compound & symmetry & case & method & remark & result \\
\hline
m-hafnium oxide & - & vanadium-for-hafnium substitution, spin magnetic moments of 0 and 1 μB in charge states +1 and 0, respectively & DD-r2SCAN & such values missed their lab check & emission linewidth at 0 K for electron capture by the +1 charge state 0.55 eV \\
HfAl & Cmcm & 0.2 at.% excess Hf & PBEsol + transition-state theory with r2SCAN vibrations & the same calculation in r2SCAN missed its lab check on diffusion in compounds; a lower path may exist & -d ln D/d(1/k$_{BT}$) at 300 °C, D being the net-transport (not tracer) diffusivity of Al along b 3.50 eV; base-10 logarithm of the net-transport diffusion coefficient of aluminum along [010], as distinct from its tracer value, in cm²/s at 100 °C -50.4; base-10 logarithm of the net-transport diffusion coefficient of aluminum along [010], as distinct from its tracer value, in cm²/s at 300 °C -33.9; base-10 logarithm of the net-transport diffusion coefficient of aluminum along [010], as distinct from its tracer value, in cm²/s at 400 °C -29.4 \\